Calculated properties

compound	space group	system	method	remark	result
(0001) face of beta-Si<sub>3</sub>N<sub>4</sub> carrying 6.0 NH<sub>2</sub> sites and 6.0 NH sites per nm²	-	band of the umbrella of CH3 bonded to C (mixed with the wag of CH2 bonded to C and N; one mode per cell) at the reacting site after the step N-Hf(NH2)(NEtMe)2* + NH3 → N-Hf(NH2)2(NEtMe)* + HNEtMe (earlier: Hf(NEtMe)4 binds at N-H and loses NEtMe as HNEtMe, then NH3 replaces the grafted group's NEtMe with NH2, releasing HNEtMe), simulation cell of 1.5 nm²	DFT-PBEsol	not checked against measurements; the product may have lower forms	infrared intensity (per cell, field normal to the surface) 0.3 km/mol
gas-phase negative ion formation via e⁻ + SnCl<sub>3</sub>(OSiH<sub>3</sub>) → SnCl<sub>2</sub>(OSiH<sub>3</sub>)⁻ + Cl	-	-	CCSD(T)//ωB97X-D3(BJ)	not checked against measurements	thermochemical threshold energy at 0 K -0.46 eV
alpha-quartz silicon dioxide	-	lithium interstitial next to boron replacing silicon, charge -1, spin 1/2, about C1 symmetry, nucleus: O with 2 Si at 1.60 to 1.75 Å and 1 Li at 2.09 Å, 1.75 Å from the atom with the most spin	hybrid DFT (HSE06)	this charge is never the stable one	isotropic ¹⁷O hyperfine coupling a -203 MHz; axial ¹⁷O hyperfine coupling b (A∥ = a + 2b) -14.4 MHz; quadrupole coupling eQVzz/h of ¹⁷O -4.70 MHz; field-gradient asymmetry η 0.19; net spin on the atom (in its Voronoi cell) 0.113 electrons; net s spin on the atom (in its PAW sphere) 0.021 electrons
3C-carborundum	-	scandium replacing silicon, 3C polytype, charge 0, spin 1/2, about C3v symmetry, nucleus: Si with 4 C at 1.88 to 1.89 Å, 3.3 Å from the atom with the most spin, mean of 3 alike	PBEsol on HSE06 geometries	-	net spin on the atom (in its Voronoi cell) 0.000 electrons
wurtzite ZnO	P63mc	Pd on Zn's site, charge +1, spin 3/2, about C3v symmetry, nucleus: O with 3 Zn at 2.01 Å and 1 Pd at 2.06 Å, 2.06 Å from the atom with the most spin	r²SCAN on HSE06 geometries	in a test radical the isotropic part was over 25% off the all-electron value	isotropic ¹⁷O hyperfine coupling a -28.6 MHz; axial ¹⁷O hyperfine coupling b (A∥ = a + 2b) -10.9 MHz
monoclinic hafnium dioxide	#14	hafnium vacancy next to tungsten replacing hafnium, charge -3, spin 1/2, about C1 symmetry, nucleus: W with 7 O at 1.81 to 2.31 Å, part of the defect and with the most spin	DD-PBE0 on HSE06 geometries	transition-metal guests' couplings missed their lab check; much of the isotropic part may be the PAW potential's error; the PAW potential made test molecules' isotropic parts too large; the orbital term is left out, and may be large; the isotropic part lacks core polarization	isotropic ¹⁸³W hyperfine coupling a -201 MHz
Ge at the (10-13)[1-210] symmetric tilt grain boundary in hcp Ru	-	one solute atom per 0.67 nm²	RPBE	the same calculation in r2SCAN missed its lab check	segregation energy from a substitutional site in bulk Ru (negative if bound) (most stable site) -0.71 eV
Ga vacancy near the interface of SiO<sub>2</sub> on the polar faces of GaN	-	6.0 Å inside GaN from its Ga-polar (0001) interface with SiO<sub>2</sub> (interface 1), bonded to 4 N	hybrid DFT (HSE06)	one site in one model; this method missed its lab check	transition level above valence band of GaN (0/-1) 1.40 eV; transition level below conduction band of GaN (0/-1) 1.81 eV; transition level above valence band of amorphous SiO2 (0/-1) 2.42 eV; transition level below conduction band of amorphous SiO2 (0/-1) 5.06 eV
a-In-Ga-O (cation ratio In:Ga = 1:5)	-	O atom (bonded to 1 In and 2 Ga; 2.98 Å from the defect) at an O vacancy (charge +2; the missing O was bonded to 1 In and 2 Ga; nearest metals Ga at 2.5 Å, In at 2.7 Å, In at 3.4 Å, Ga at 3.6 Å and Ga at 3.7 Å)	DFT (r2SCAN)	such values missed their lab check; a learned potential made the glass; includes a lasting rearrangement of the glass	quadrupole coupling C_Q of ¹⁷O 4.88 MHz; field-gradient asymmetry η 0.34
an extra Rh atom in amorphous CaMgSi2O6	-	charge 0, mean over cells' lowest sites	PBEsol on r²SCAN geometries	not checked against measurements; a learned potential made the glass	solution energy (against bulk Rh) 3.34 eV; solution energy (against a free Rh atom) -3.33 eV
monoclinic zirconium oxide	#14	yttrium replacing zirconium next to hafnium replacing zirconium, charge +1, spin 1, about C1 symmetry, nucleus: Y with 7 O at 2.17 to 2.37 Å, part of the defect, 2.37 Å from the atom with the most spin	r²SCAN on HSE06 geometries	the isotropic part lacks core polarization	isotropic ⁸⁹Y hyperfine coupling a 2.72 MHz; axial ⁸⁹Y hyperfine coupling b (A∥ = a + 2b) -0.24 MHz
elementary step Hf(NH3)F4* → HfF4* + NH3* on HfN(100) with mixed Hf/N termination	-	-	harmonic transition-state theory on RPBE//rev-vdW-DF2	-	log10 of the forward rate constant in s⁻¹ (200 °C) 4.1; log10 of the forward rate constant in s⁻¹ (300 °C) 5.7; log10 of the forward rate constant in s⁻¹ (400 °C) 6.8; log10 of the backward rate constant in s⁻¹ (300 °C, per site at unit coverages) 6.6